Simulation summary

Within PBE+D4, a two-dimensional (2D) nanosheet of BiSbS3 [Cm] (2 monolayers) (remark: doubtful) is found to have a m_h* (harmonic average over directions) of 3.244 m₀.